compound	symmetry	case	theory	remark	isotropic component of the ¹⁷⁷Hf hyperfine tensor [MHz]	dipolar ¹⁷⁷Hf hyperfine coupling constant T (A∥ = a$_{iso}$ + 2T) [MHz]
o-HfO$_{2}$	Pca2$_{1}$, no. 29	C-vacancy pair (CO–VO), charge +1, spin 1/2, on the O site with 4 Hf at a mean 2.18 Å and the O site with 4 Hf at a mean 2.18 Å, about C1 symmetry, nucleus: Hf with 5 O at 2.04 to 2.20 Å and 1 C at 2.18 Å, 2.18 Å from the atom with the most spin	PBEsol on HSE06 geometries	this charge is never the stable one; the electron may be partly the host's own; the isotropic part lacks core polarization	-17.7	0.94